- AlB₂ in P6/mmm, hexagonal, (112̄0) surface plane, t_film = 6.0 Å: GGA-PBE (remark: doubtful: it includes the strain energy of another functional's geometry) γ_surf 2.31 J m-2
- hexagonal close-packed Pb, (101̄0) surface plane, t_film = 9.0 Å: GGA-PBEsol electronic DOS in a window of about ±0.2 eV centered on the Fermi energy 0.607 states/eV per atom